compound & space group & system & functional & remark & result \\
\hline
Rh6Mg5Te & Cmmm, #65 & (010)-oriented surface, 13.1 Å thick & PBEsol & - & E_vac − E_F 4.2 eV \\
BeGeSb2 & I-42d, #122 & (110)-oriented surface, 8.2 Å thick & HISS & - & ionization potential (IP) 5.2 eV \\
In5AgS4Se4 & P-42m, #111 & phosphorus substitutional on selenium, sublattice concentration 1/8 & LDA & doubtful: it includes the strain energy of another functional's geometry & substitution energy 1.4 eV \\
MnPdCaGe2 & I-4m2, #119 & - & PBEsol+SOC & - & DOS near E_F (about ±0.2 eV) 0.537 states/eV per atom; largest on-site spin moment 3.219 Bohr magnetons; maximum on-site orbital magnetic moment (absolute value) 0.014 Bohr magnetons \\
Y3AsS2 & P-3m1, #164 & (10-10)-oriented surface, 10.2 Å thick & r2SCAN & - & specific surface energy 1.2 J/m² \\
moganite (SiO2) & C2/c & Zn substituting for Si (site 2 of 2), 1 in 18 & LDA & - & total magnetic moment per cell 2 Bohr magnetons; largest on-site spin moment 0.412 Bohr magnetons \\
BaSi6 & Cmcm & neutral Si vacancy (site 2 of 3), 28-atom cell & PBEsol & doubtful: it relaxed to a cell whose proportions differ from the given one's by over 8% & DOS near E_F (about ±0.4 eV) 0.262 states/eV per atom \\
Al2NiO4 & I41/amd, #141 & phosphorus substitutional on oxygen, sublattice concentration 1/16 & r2SCAN & - & DOS near E_F (about ±0.4 eV) 0.078 states/eV per atom; spin polarization near E_F 36.94 %; total magnetic moment per cell 7 Bohr magnetons; largest on-site spin moment 1.669 Bohr magnetons \\
VB2 & P-3m1 & F substituting for B, 1 in 36 & OFR2 & - & DOS near E_F (about ±0.4 eV) 0.414 states/eV per atom \\
Pd9Ni2Te & P4/mmm & neutral Pd-on-Ni antisite, 24-atom cell & PBEsol & - & mean radial displacement of the defect's first coordination shell (positive outward) 0.030 angstrom; maximum host-atom displacement 0.050 angstrom \\
Nb2TiGe6 & C222, #21 & - & r2SCAN & - & cell parameter a 4.952 angstrom; b 8.602 angstrom; unit-cell parameter c 6.771 angstrom \\
Cu2Sr4O4BrClI2 & Amm2, #38 & - & SevenNet-0 (machine-learned potential) & - & enthalpy of formation -1.9 eV atom⁻¹ \\
Ga2ZnRuSc4 & R-3m, #166 & - & r2SCAN & - & cell parameter a 4.662 angstrom; unit-cell parameter c 22.79 angstrom; mass density 5.642 g/cm³; ⟨d_NN⟩ 2.813 angstrom; smallest interatomic separation 2.785 angstrom \\
Al3Pt2SrBa & Cm, #8 & - & rev-vdW-DF2 & doubtful: it includes the strain energy of another functional's geometry & enthalpy of formation -0.8 eV atom⁻¹ \\
Fe2Si & P-62m, #189 & copper substitutional on iron (13-fold site), sublattice concentration 1/18 & PBEsol & - & substitution energy 0.6 eV \\
NiAs-type CoSb & - & - & HSE06 & - & DOS near E_F (about ±0.4 eV) 0.457 states/eV per atom \\
PbClBr & Pnma, #62 & (110)-oriented surface, 5.9 Å thick & HSE06 & - & ⟨d_NN⟩ 2.772 angstrom; film thickness measured between the outermost atomic centers 5.484 angstrom; smallest interatomic separation 2.613 angstrom \\
D03 GaFe3 & - & magnesium substitutional on gallium, sublattice concentration 1/8 & r2SCAN & - & substitution energy 1.1 eV \\
SrO2 & Cmcm, #63 & potassium substitutional on strontium, sublattice concentration 1/12 & r2SCAN+D3(BJ) & - & substitution energy 4.1 eV \\
Ga4CuY5 & P4/mmm, #123 & (101)-oriented surface, 13.7 Å thick & PBEsol & - & DOS near E_F (about ±0.2 eV) 0.701 states/eV per atom \\
Al2Sr3O6 & I4/mmm, #139 & (101)-oriented surface, 7.4 Å thick & r2SCAN & - & specific surface energy 1.0 J/m² \\
AlCoNb & Amm2, #38 & neutral vacancy on the niobium sublattice (next to 5 Al, 7 Co and 4 Nb), 36-atom supercell, referenced to the pure elements & PBEsol & - & E_form 3.0 eV \\
MnFe3PtPd & Pmm2 & - & PBEsol+DMFT & - & long-time d-shell moment in the paramagnet (maximum over sites) 3.561 Bohr magnetons; largest instantaneous d-shell magnetic moment 3.725 Bohr magnetons \\
AgLiCl2 & I-42d, #122 & - & HISS & - & theoretical width of the largest electronic gap close to E_F 4.761 eV; theoretical energy of the lowest unoccupied state relative to the highest occupied state 4.761 eV \\